amorphous In-Ga oxide (In:Ga = 2:1), O atom (bonded to 3 In and 1 Ga; 2.76 Å from the defect) at an O vacancy (charge 0; the missing O was bonded to 1 In and 2 Ga; nearest metals Ga at 1.7 Å, Ga at 2.0 Å, In at 2.4 Å, In at 2.9 Å and Ga at 3.7 Å) / HSE06 on r2SCAN geometries (remark: such values missed their lab check; a learned potential made the glass; it may ionize in a larger cell) / ¹⁷O NMR quadrupolar coupling parameter C_Q -2.65 MHz